First-principles data

Within DFT-HSE06, a MnNiP(100) slab (P4/nmm) (8.4 Å film) (remark: doubtful: it includes the strain energy of another functional's geometry) is found to have a surface energy per unit area of 1.33 J/m^2.